{"formula": "low-density a-InGaZnO4 model with ρ = 4.75 g·cm⁻³", "case": "O atom (bonded to 2 Ga and 1 Zn; 3.10 Å from the defect) at interstitial H (charge -1; as a hydroxyl; nearest metals Ga at 2.4 Å, Zn at 2.6 Å, In at 2.6 Å, Ga at 3.0 Å and Ga at 3.1 Å)", "xc": "r²SCAN", "remark": "not checked against measurements; a learned potential made the glass; metals trap two of the electrons, and in HSE06 such forms are almost never as stable as charge +1; includes a lasting rearrangement of the glass; without the cell's charged background, about 0.2 eV higher per unit of positive charge; with the core hole its sign may differ", "ΔEB(O 1s, initial state) with respect to the pristine-film O average [eV]": -0.27, "initial-state O 1s core-level shift (CLS) from the same atom's binding energy in the pristine structure [eV]": 0.24}
{"formula": "amorphous In-Ga-Zn oxide (In:Ga:Zn = 4:2:3)", "case": "O atom (bonded to 1 In and 2 Ga; 2.85 Å from the defect) at interstitial H (charge -1; as a hydroxyl; nearest metals Zn at 2.3 Å, Ga at 2.5 Å, Zn at 2.6 Å, In at 2.8 Å and Zn at 2.9 Å)", "xc": "r²SCAN", "remark": "not checked against measurements; a learned potential made the glass; it may ionize in a larger cell; metals trap two of the electrons, and in HSE06 such forms are almost never as stable as charge +1; includes a lasting rearrangement of the glass; without the cell's charged background, about 0.2 eV higher per unit of positive charge; with the core hole its sign may differ", "ΔEB(O 1s, initial state) with respect to the pristine-film O average [eV]": 0.39, "initial-state O 1s core-level shift (CLS) from the same atom's binding energy in the pristine structure [eV]": 0.01}
{"formula": "In-Ga-Zn oxide (amorphous, 1:3:6 metal atomic ratio)", "case": "O atom (bonded to 2 Ga and 1 Zn; 2.03 Å from the defect) at an O vacancy (charge +2; the missing O was bonded to 1 Ga and 2 Zn; nearest metals Ga at 1.8 Å, Zn at 2.6 Å, Zn at 3.0 Å, Zn at 3.3 Å and Zn at 3.5 Å)", "xc": "r²SCAN", "remark": "not checked against measurements; a learned potential made the glass; includes a lasting rearrangement of the glass; without the cell's charged background, about 0.2 eV higher per unit of positive charge; with the core hole its sign may differ", "ΔEB(O 1s, initial state) with respect to the pristine-film O average [eV]": 0.31, "initial-state O 1s core-level shift (CLS) from the same atom's binding energy in the pristine structure [eV]": 0.55}
{"formula": "In-Ga-Zn oxide (amorphous, 2:3:1 metal atomic ratio)", "case": "O atom (bonded to 2 In and 2 Zn; 3.64 Å from the defect) at interstitial H (charge -1; as H on metal; nearest metals Ga at 1.6 Å, In at 2.2 Å, Ga at 3.0 Å, Zn at 3.0 Å and Ga at 3.3 Å)", "xc": "r²SCAN", "remark": "not checked against measurements; a learned potential made the glass; usually not the lowest form at this charge; includes a lasting rearrangement of the glass; without the cell's charged background, about 0.2 eV higher per unit of positive charge; with the core hole its sign may differ", "ΔEB(O 1s, initial state) with respect to the pristine-film O average [eV]": 0.41, "initial-state O 1s core-level shift (CLS) from the same atom's binding energy in the pristine structure [eV]": 0.08}